First-principles data

- monoclinic AlSe (space group Cm, No. 8): r²SCAN+D3(BJ) a-axis lattice constant 6.477 Å, b-axis lattice constant 3.740 Å, lattice parameter c 8.488 Å, density 3.539 g/cm³, average nearest-neighbour interatomic distance 2.442 Å, mean nearest-neighbour (NN) distance of aluminum for a coordination number of 4 2.474 Å
- orthorhombic Ag₂Au (space group Immm, No. 71), (100) face, 10.0 Å thin film: r2SCAN (remark: doubtful) electronic DOS in a window of about ±0.2 eV centered on the Fermi energy 0.218 states/eV per atom
- Cu2TeCl6 (space group R-3), sheet, 1 layer: HSE06+D3 average nearest-neighbour interatomic distance 2.283 Å, separation of the outermost nuclei along the surface normal 2.994 Å, a-axis lattice constant 6.547 Å
- Ta3TiV2C6 (space group P3m1), neutral Ta vacancy (site 3 of 3), 48-atom cell: r2SCAN average outward displacement of the defect's nearest neighbors 0.025 Å, maximum displacement of a host atom from its unrelaxed position 0.139 Å
- orthorhombic CuV₉ (space group Cmmm, No. 65), (010) face, 7.9 Å thin film: r2SCAN average nearest-neighbour interatomic distance 2.408 Å, geometric slab thickness excluding atomic radii 5.833 Å, shortest interatomic contact 2.392 Å
- VRh3 (space group Pm-3m), Cr substituting for V, 1 in 8: r2SCAN (remark: doubtful) total magnetic moment per cell 2.303 Bohr magnetons
- monoclinic GaGe₂Na₅ (space group P2₁/m, No. 11), (100) face, 11.1 Å thin film: r2SCAN (remark: doubtful: the gap is so narrow that the bands may be crossed or inverted) calculated Eg^dir 0.592 eV
- cubic ordered AgTa₀.₇₅Nb₀.₂₅O₃ (space group Im-3m, No. 229): PBEsol calculated Eg 1.63 eV
- rhombohedral O₂SnV (space group R-3m, No. 166): HSE06 calculated Eg 0.00 eV
- orthorhombic GeNiY (space group Pnma, No. 62), neutral v_Ge, vs. pure elements, 24 atoms/cell: HSE06 (remark: doubtful: it includes the strain energy of another functional's geometry) energy of formation 2.82 eV
- trigonal Hf₆PtTe₂ (space group P31m, No. 157), neutral v_Te, vs. pure elements, 27 atoms/cell: PBEsol energy of formation 3.79 eV
- orthorhombic AsSr (space group Immm, No. 71), neutral Asᵢ, 32 atoms/cell: r2SCAN calculated gap between the highest occupied and lowest unoccupied levels 0.000 eV
- trigonal CdPb₂Te₃ (space group P-3m1, No. 164), (11-20) face, 11.1 Å thin film: PBEsol γ_surf 0.36 J m-2
- tetragonal Ge₂O₈TaY (space group I-4m2, No. 119): SCAN calculated largest eigenvalue gap in the neighborhood of the Fermi level 4.056 eV, calculated gap between the highest occupied and lowest unoccupied levels 4.056 eV
- orthorhombic GePdZr (space group Pnma, No. 62), (001) face, 15.4 Å thin film: r2SCAN E_vac − EF 3.55 eV
- tetragonal Mo₃Nb₂ (space group P4/mmm, No. 123), (110) face, 6.7 Å thin film: r2SCAN γ_surf 2.92 J m-2